Simulation summary

AgCuO₂₄P₆TeTi₃ (space group R3) by r²SCAN (remark: doubtful: the cell and its end members may not have kept one structure) → Cu₂Ti₃TeP₆O₂₄–Ag₂Ti₃TeP₆O₂₄ mixing energy (R3 endmembers as reference) 4.763 meV atom⁻¹